Computed values

compound & space group & system & method & result \\
\hline
triclinic Ga1 O5 Sc2 Ti1 & No. 2 & - & r2SCAN+U & ΔH$_f$ -3.19 eV atom⁻¹ \\
hexagonal Mo3 Te5 & No. 194 & - & r2SCAN+rVV10 & net spin moment 0.00 μB/atom \\
tetragonal Hf$_2$Si (dihafnium silicide) & No. 140 & - & DFT-r2SCAN & mean atomic volume 18.5 Å³/atom \\
tetragonal Pd4 Sb4 Sc1 V2 & No. 121 & (211) face & DFT-r2SCAN & surface energy per unit area 1.10 J m⁻² \\